According to r²SCAN, IrCr2B2 (100) [Pnnm] (outermost layer Cr, subsurface IrB2) has a direction-averaged surface stress (tensile positive) of 1.4 N/m.

According to r²SCAN, ordered TiGe0.75Si0.25 (100) [P2_1/m] (outermost layer Ti2GeSi, subsurface 2 Ge) has a direction-averaged surface stress (tensile positive) of 1.7 N/m.

According to r²SCAN, β-WB (001) (outermost layer half a plane of WB, subsurface WB) has a direction-averaged surface stress (tensile positive) of 5.2 N/m.

According to r2SCAN+rVV10, GdKS2 (0001) [R-3m] (outermost layer half a plane of K, subsurface S) has a direction-averaged surface stress (tensile positive) of -0.1 N/m.

At the r²SCAN level, GaBaGe (10-10) [P6_3/mmc] (outermost layer 0.5 Ba (out of 2 Ba), subsurface Ga (out of GaGe), Ge (out of GaGe), 1.5 Ba (out of 2 Ba) and GaGe) shows a direction-averaged surface stress (tensile positive) of 0.9 N/m.

According to r²SCAN, Heusler GaVCo2 (111) (outermost layer half a plane of Ga, subsurface Co) has a direction-averaged surface stress (tensile positive) of 2.0 N/m.

According to r²SCAN, Co2Sc3Ge3 (010) [Cmcm] (outermost layer 2 Sc, subsurface 2 Ge) has a direction-averaged surface stress (tensile positive) of 1.0 N/m.

According to r2SCAN+U, the (011) facet of hübnerite (WMnO4) (outermost layer O, subsurface Mn) has a direction-averaged surface stress (tensile positive) of 0.9 N/m.

According to r²SCAN, NiBiTeO6 (0001) [P-31c] (outermost layer half a plane of Bi, subsurface 3 O) has a direction-averaged surface stress (tensile positive) of -0.2 N/m.

At the r²SCAN level, Ti2Sc2N3 (20-1) [C2/m] (outermost layer Sc, subsurface N) shows a direction-averaged surface stress (tensile positive) of -1.7 N/m.

At the r2SCAN+rVV10 level, Sc2YTe4 (100) [C2/m] (outermost layer half a plane of Y, subsurface Te) shows a direction-averaged surface stress (tensile positive) of -0.1 N/m.

At the r²SCAN level, Al2Pt2Sr (001) [I4/mmm] (outermost layer half a plane of Sr, subsurface Pt) shows a direction-averaged surface stress (tensile positive) of 0.9 N/m.

According to r2SCAN+rVV10, Y3SbTe2 (011) [Immm] (outermost layer half a plane of Y, subsurface Te, Y and Sb) has a direction-averaged surface stress (tensile positive) of 0.3 N/m.

At the r²SCAN level, FeB-type CuLa (101) (outermost layer La, subsurface La and Cu) shows a direction-averaged surface stress (tensile positive) of 1.4 N/m.

At the r²SCAN level, AgCu4Zr (100) [F-43m] (outermost layer half a plane of Ag, subsurface 2 Cu) shows a direction-averaged surface stress (tensile positive) of 1.7 N/m.

At the r²SCAN level, the (011) surface of Ca2Pt2Cd [Immm] (ending in half a plane of Cd over Pt) shows a direction-averaged surface stress (tensile positive) of 0.9 N/m.

According to r²SCAN, Ti4YN6 (130) [Cmcm] (outermost layer half a plane of YN, subsurface N) has a direction-averaged surface stress (tensile positive) of 2.9 N/m.

At the r²SCAN level, Ti3Zr3SiAs2 (10-10) [P-62m] (outermost layer Zr, subsurface As) shows a direction-averaged surface stress (tensile positive) of 0.8 N/m.

At the r²SCAN level, K2OHBr (001) [P2_1/m] (outermost layer K, subsurface Br) shows a direction-averaged surface stress (tensile positive) of 0.2 N/m.

According to r2SCAN+rVV10, BaGeSiS4 (10-1) [P2_1/m] (outermost layer S, subsurface Ba) has a direction-averaged surface stress (tensile positive) of 0.2 N/m.

At the r²SCAN level, the (130) surface of Sc6GeS4 [Cmcm] (ending in half a plane of ScGe over Sc) shows a direction-averaged surface stress (tensile positive) of 1.6 N/m.

At the r²SCAN level, Ba2GdB2O6Cl (001) [P2_1/m] (outermost layer Ba, subsurface Cl) shows a direction-averaged surface stress (tensile positive) of 0.7 N/m.

At the r2SCAN+rVV10 level, YbNaP2S6 (100) [P-1] (outermost layer Na, subsurface S) shows a direction-averaged surface stress (tensile positive) of 0.1 N/m.

At the r²SCAN level, CuNi3 (100) [P4/mmm] (outermost layer half a plane of NiCu, subsurface 2 Ni) shows a direction-averaged surface stress (tensile positive) of 1.6 N/m.

According to r²SCAN, Al3Zr3C5 (10-10) [P6_3/mmc] (outermost layer 2 C (out of Zr2Al2C3), subsurface Zr2Al2C (out of Zr2Al2C3) and Zr2Al2C4) has a direction-averaged surface stress (tensile positive) of 0.2 N/m.

According to r²SCAN, InPd2Sr5 (110) [I4/mcm] (outermost layer half a plane of Sr4Pd2, subsurface Pd) has a direction-averaged surface stress (tensile positive) of 0.2 N/m.

At the r²SCAN level, the (0001) surface of Sc2AsS [R-3m] (ending in half a plane of S over Sc) shows a direction-averaged surface stress (tensile positive) of -0.3 N/m.

According to r²SCAN, Pt2PdY (111) [P4/mmm] (outermost layer Pt2PdY, subsurface Pt2PdY) has a direction-averaged surface stress (tensile positive) of 2.1 N/m.

According to r²SCAN, the (0001) surface of ThAl3 [P63/mmc] (ending in ThAl3 over ThAl3) has a direction-averaged surface stress (tensile positive) of 2.0 N/m.

According to r²SCAN, BiTb2O2 (001) [I4/mmm] (outermost layer half a plane of Bi, subsurface Tb) has a direction-averaged surface stress (tensile positive) of -0.1 N/m.

At the r²SCAN level, Al2BaSi2 (001) [Pnma] (outermost layer Ba, subsurface Si) shows a direction-averaged surface stress (tensile positive) of 0.1 N/m.

At the r²SCAN level, the (10-10) surface of Sc3As2S [P-3m1] (ending in Sc (out of ScAs) over As (out of ScAs) and ScS) shows a direction-averaged surface stress (tensile positive) of -0.3 N/m.